Simulation summary

Crystal & Space group & Functional & Calculated density [g cm⁻³] & ΔE vs. competing phases [meV atom⁻¹] & Cohesive energy Ec [eV atom⁻¹] \\
\hline
ScAlB2O6 & R-3 & DFT (r2SCAN) & 3.53 & 2 & 6.82 \\